Simulation summary

RhPd3As8 (R-3) by DFT-LDA -> density of states within about 0.4 eV of the Fermi level 0.338 states/eV per atom
Rb2VCl5Br (I4mm), neutral vanadium interstitial, 36-atom cell by r2SCAN meta-GGA (remark: doubtful: the run may have ended in a false, metastable or unconverged electronic or spin state) -> density of states within about 0.4 eV of the Fermi level 0.369 states/eV per atom, largest spin moment on one atom 2.151 μB
ZrPtIn5 (P4/mmm), substitutional aluminum impurity at the indium site (AlIn) (11-fold site), 1 in 20 by DFT (PBEsol) -> density of states within about 0.4 eV of the Fermi level 0.446 states/eV per atom
Pt4CuSe8 (R-3m) by HSE06 hybrid DFT -> density of states within about 0.4 eV of the Fermi level 0.165 states/eV per atom
IrPt (P4/nmm), neutral platinum vacancy (VPt), 32-atom cell by DFT (PBEsol) -> density of states within about 0.4 eV of the Fermi level 1.135 states/eV per atom
BaIr (P6_3/mmc), neutral iridium vacancy (VIr), 32-atom cell by r2SCAN meta-GGA (remark: doubtful) -> density of states within about 0.4 eV of the Fermi level 0.670 states/eV per atom
Au8Ag3In2 (Cmmm), neutral hydrogen at an interstitial site (H(i)), 26-atom cell by DFT (PBEsol) -> density of states within about 0.4 eV of the Fermi level 0.287 states/eV per atom
VPd3 (Pm-3m), substitutional molybdenum impurity at the vanadium site (Mo(V)), 11.1% Mo by r2SCAN meta-GGA (remark: doubtful: the average over energy may be far from the value at the Fermi level itself, and can even change the other way) -> density of states within about 0.4 eV of the Fermi level 0.875 states/eV per atom, spin polarisation near the Fermi level 63.31 %
SrMgPd2Ga (I-4m2), neutral strontium interstitial (Sr(i)), 25-atom cell by DFT-LDA -> density of states within about 0.4 eV of the Fermi level 0.448 states/eV per atom
Co7Pd4Ni3 (P3m1) by DFT-LDA -> density of states within about 0.4 eV of the Fermi level 1.261 states/eV per atom, spin polarisation near the Fermi level -47.98 %, largest spin moment on one atom 1.730 μB
ScIrCoB2 (I-4m2), neutral iridium vacancy (VIr), 25-atom cell by r2SCAN meta-GGA (remark: doubtful: the average over energy may be far from the value at the Fermi level itself, and can even change the other way) -> density of states within about 0.4 eV of the Fermi level 0.471 states/eV per atom
ordered Hf0.8Zr0.2C (I4/mmm), neutral hydrogen at an interstitial site (H(i)), 50-atom cell by r2SCAN meta-GGA -> density of states within about 0.4 eV of the Fermi level 0.115 states/eV per atom
V11Mo (Immm), neutral vanadium vacancy (Vac(V)) (site 4 of 5), 24-atom cell by HSEsol -> density of states within about 0.4 eV of the Fermi level 1.079 states/eV per atom
Rh3Bi2S2 (I2_13), substitutional phosphorus impurity at the sulfur site (PS), 1 in 8 by r2SCAN+SOC -> density of states within about 0.4 eV of the Fermi level 0.538 states/eV per atom
Mo2WNi3P3 (Amm2) by r2SCAN meta-GGA -> density of states within about 0.4 eV of the Fermi level 0.604 states/eV per atom, energy of mixing from WNiP and MoNiP in the P-62m structure -2.417 meV/atom
LaPd4P2 (P4_2/mnm) by HSE06 hybrid DFT -> density of states within about 0.4 eV of the Fermi level 0.413 states/eV per atom
FeNi2 (P-62m), neutral hydrogen at an interstitial site (H(i)), 27-atom cell by DFT (PBEsol) -> density of states within about 0.4 eV of the Fermi level 0.955 states/eV per atom, spin polarisation near the Fermi level -38.13 %, net spin moment of the cell 33.98 μB, largest spin moment on one atom 2.666 μB
In2SbTe (P4/mmm), neutral tellurium vacancy (VTe), 32-atom cell by r2SCAN meta-GGA -> density of states within about 0.4 eV of the Fermi level 0.376 states/eV per atom
scandium monosilicide (ScSi) (Pnma), substitutional gallium impurity at the silicon site (GaSi), 1 in 16 by HSE12 -> density of states within about 0.4 eV of the Fermi level 0.328 states/eV per atom
ordered PtSe1.5Te0.5 (Pm) by r2SCAN-L -> density of states within about 0.4 eV of the Fermi level 0.300 states/eV per atom
CdHgO2 (Pmmn) by r2SCAN+rVV10 -> density of states within about 0.4 eV of the Fermi level 0.286 states/eV per atom
TaVMoRu (P4mm), substitutional rhenium impurity at the molybdenum site (Re(Mo)), 1 in 8 by HSE06 hybrid DFT -> density of states within about 0.4 eV of the Fermi level 0.327 states/eV per atom
SrCa6Mg2 (P4/mmm), neutral calcium vacancy (VCa) (site 2 of 3), 36-atom cell by HSE06 hybrid DFT -> density of states within about 0.4 eV of the Fermi level 0.872 states/eV per atom
Nb3Mo3PtAl (R3), substitutional lead impurity at the aluminum site (PbAl), 1 in 4 by DFT (PBEsol) -> density of states within about 0.4 eV of the Fermi level 1.028 states/eV per atom